With r²SCAN + T-matrix and Boltzmann transport, we obtain for Zn_{Si} in 3C-silicon carbide (charge-neutral, N↑ − N↓ = 2) (remark: this method missed its lab check; leaves out scattering by the defect's spin or reorientation; may not be converged in the phonon mesh; rough, as its spin state depends on the k-points) a lattice thermal conductivity at 300 K (1e17 defects/cm³) of 500 W/(m K), a lattice thermal conductivity at 300 K (1e18 defects/cm³) of 471 W/(m K), a lattice thermal conductivity at 300 K (1e19 defects/cm³) of 365 W/(m K) and a lattice thermal conductivity at 300 K (1e20 defects/cm³) of 194 W/(m K).